First-principles data

- CdCl$_{2}$(0001) grown on TiO$_{2}$(101) (I4$_{1}$/amd): r2SCAN+rVV10 with HSE06 band edges valence band offset ΔE$_{v}$ (positive if lower in TiO$_{2}$) -0.00771 eV, conduction band offset ΔE$_{c}$ (positive if lower in TiO$_{2}$) 1.26 eV